PBEsol gives the (010) surface of Ag5F6 (space group C2/m) (4.9 Å film) a computed band gap Eg of 0.00 eV.
HSEsol+SOC gives the (100) surface of Cl4Cs2F2Ge (space group #139) (10.5-Å-thick slab) a computed band gap Eg of 4.57 eV.
r²SCAN+SOC predicts that the (110) surface of Mo3Ti (space group #225) (6.6-Å-thick slab) has a computed band gap Eg of 0.00 eV.
optPBE-vdW gives the (11-20) surface of CoNi4Pd2 (space group #160) (6.4-Å-thick slab) a computed band gap Eg of 0.00 eV.
HSE06 gives the (10-11) surface of Ir2Cu3 (space group R-3m) (4.6 Å film) a computed band gap Eg of 0.00 eV.
AM05 predicts that vacancy-ordered double perovskite Br6Rb2Sn has a computed band gap Eg of 1.27 eV.
r²SCAN+SOC gives Mg2La2Sb2N (space group I4/mmm) a computed band gap Eg of 0.00 eV.
SG4 gives CuNi2Te6 (space group #12) a computed band gap Eg of 0.00 eV.
HSE06 predicts that Co2CuNi (space group #156) has a computed band gap Eg of 0.00 eV.
HISS gives the (001) surface of MoSi2 (space group #62) (16.7-Å-thick slab) a computed band gap Eg of 0.00 eV.
vdW-DF3-opt2 gives the (100) surface of AuBr3K (space group #12) (21.5-Å-thick slab) a computed band gap Eg of 0.67 eV.
HSE06 gives the (110) surface of AgBa4Mg3 (space group #123) (8.9-Å-thick slab) a computed band gap Eg of 0.00 eV.
HISS gives the (001) surface of Mg2CuAs2O8 (space group P-1) (18.6 Å film) a computed band gap Eg of 5.15 eV.
HISS predicts that the (010) surface of CaMg2S3 (space group #71) (5.4-Å-thick slab) has a computed band gap Eg of 4.65 eV.
r2SCAN predicts that Cr2Mn3V (space group #123) has a computed band gap Eg of 0.00 eV.
r²SCAN+rVV10+SOC predicts that CdPb2Se2Te (space group #71) has a computed band gap Eg of 0.00 eV.
HISS gives the (110) surface of monoclinic Pt3Si (13.6-Å-thick slab) a computed band gap Eg of 0.00 eV.
PBEsol gives the (10-10) surface of Pd2Y3Zn (space group #164) (4.3-Å-thick slab) a computed band gap Eg of 0.00 eV.
TPSS gives Bi3O14Sb5 (space group #1) a computed band gap Eg of 1.31 eV.
r2SCAN gives the (110) surface of Fe4Pt (space group #87) (9.2-Å-thick slab) a computed band gap Eg of 0.00 eV.
r2SCAN predicts that BaYNO (space group Pca21) has a computed band gap Eg of 2.20 eV.
rev-vdW-DF2 predicts that the (010) surface of AsAuTe (space group #2) (10.7-Å-thick slab) has a computed band gap Eg of 0.00 eV.
CAM-B3LYP gives CdPbSSe3Sn2 (space group #8) a computed band gap Eg of 2.91 eV.
HSEsol gives the (100) surface of Fr4RbBr5 (space group Immm) (7.7 Å film) a computed band gap Eg of 4.27 eV.
HSE06 predicts that the (11-20) surface of SSeTlY (space group #186) (10.1-Å-thick slab) has a computed band gap Eg of 2.44 eV.
PBEsol predicts that Ag4As3SbSe4 (space group #6) has a computed band gap Eg of 0.00 eV.
rVV10 gives an ultrathin sheet of NbS2Se2W (space group #12) (2 monolayers) a computed band gap Eg of 0.00 eV.
HSE06 gives the (010) surface of SSe2Sr3 (space group #71) (12.3-Å-thick slab) a computed band gap Eg of 3.25 eV.
LDA gives the (001) surface of SnTiV (space group #139) (14.3-Å-thick slab) a computed band gap Eg of 0.00 eV.
HSEsol gives a (001)-oriented film of MnSi2 (~15 Å thick, outermost Si replaced by Ge) a computed band gap Eg of 0.00 eV.
HSE06 gives Pb4Bi2IBr (space group P2/m) a computed band gap Eg of 0.00 eV.
PBEsol predicts that the (11-20) surface of AgLa3Pd2 (space group #167) (11.5-Å-thick slab) has a computed band gap Eg of 0.00 eV.